When Ir8Ni in I4/mmm (-0.75% uniaxial strain along [100]) is calculated with HSE, the density of states within about 0.2 eV of the Fermi level is 0.843 states/eV per atom, the energy relative to the unstrained cell is 1.389 meV/atom and the uniaxial stress, positive in tension is -4.410 GPa.